Computed values

Compound; System; Method; Remark; Result
elementary step Al(CH3)2Cl* → Al(CH3)Cl* + CH3* over the Al/Ir termination of IrAl(110) after deposition of 3.9 Al atoms per nm²; slab area 1.02 × 10⁻¹⁴ cm² per cell; harmonic transition-state theory on RPBE//rev-vdW-DF2; "it may split as it lands; the saddle is mainly another motion than the bond's breaking; may be too fast, as any rise to the separated fragments isn't counted; further bonds break past the saddle"; "log10 kf(200 °C) in s⁻¹ 5.9; log10 kf(300 °C) in s⁻¹ 7.0; log10 kf(400 °C) in s⁻¹ 7.8"
indium(III) phosphide (InP); Cd-Cd pair (Cd_In–Cd_In), charge -1, spin 1/2, about C2v symmetry, nucleus: P with 4 In at 2.56 to 2.57 Å, 8.34 Å from the atom with the most spin, mean of 2 alike; HSE06; "probably depends on the cell's size; the isotropic part lacks core polarization"; "smallest-magnitude principal value of the ³¹P hyperfine tensor -2.61 MHz; ³¹P A-tensor principal component of second-largest magnitude -2.89 MHz; largest-magnitude principal value of the ³¹P hyperfine tensor 28.3 MHz"
molybdenum substituted for silicon at the (114)[1-10] symmetrical tilt grain boundary in C11b-structured WSi2; Si substitutional site, 0.2 Å off the boundary plane, 1 solute/0.82 nm²; r²SCAN; not checked against measurements; ΔE_seg from a substitutional site in bulk WSi2 (negative = attractive) -3.20 eV
H-terminated GaP(001)-(2×2); "reaction GaCl3(g) + H* → GaCl2* + HCl(g) (exchange with a surface group; the molecule's Cl atom bonds to the surface group's H atom, and the rest of the molecule stays on the surface) at a surface P atom, 1 H/dimer, cell area 1.18 nm²"; RPBE//r²SCAN+rVV10; "not checked against measurements; no saddle was found"; transition-state energy above the adsorbed reactants 1.29 eV